MgPt5Si (P4/mmm) by r2SCAN => n(Pt 5d) per atom summed over filled states 9.1, normalized first moment of the occupied Pt 5d projected density of states about E_F -3.19 eV, n(Si 3p) per atom summed over filled states 2.8, normalized first moment of the occupied Si 3p projected density of states about E_F -4.88 eV